bcc Ta by DFT (PBE) → elastic constant C11 271.8 GPa, elastic constant C12 167.9 GPa, elastic constant C44 79.58 GPa, Poisson's ratio (Hill average) 0.351, longitudinal speed of sound in a polycrystal 4.213 km/s, transverse speed of sound in a polycrystal 2.019 km/s [observed: C11 = 261 GPa (bcc, single crystal, 300 K, adiabatic), C12 = 160.8 GPa (single crystal, 300 K), C44 = 82.55 GPa (cubic, single crystal, 298 K), Poisson's ratio = 0.35 (body-centered cubic), longitudinal speed of sound = 4.1 km/s (polycrystal, 293 K), transverse speed of sound = 2036 m/s (293 K)]
CaP6 (Pm-3m) by DFT (PBEsol) (remark: doubtful: the cell is unstable against strain in DFT) → elastic constant C11 42.79 GPa, elastic constant C12 38.07 GPa, elastic constant C44 -24.78 GPa
TiWRuAl (F-43m) by DFT (r2SCAN) (remark: doubtful: the cell is unstable against strain in DFT) → elastic constant C11 184.1 GPa, elastic constant C12 222.7 GPa, elastic constant C44 30.07 GPa
face-centered cubic Cd by DFT (PBEsol) → elastic constant C11 81.45 GPa, elastic constant C12 45.62 GPa, elastic constant C44 -3.24 GPa, highest zone-centre vibration of the computed cell 121.8 cm⁻¹